lead nickel tin oxide (PbNi2Sn2O7) (No. 139), cell parameters taken from BaNi2Sn2O7 | GGA-PBEsol | total magnetic moment per atom: 0.31 μB per atom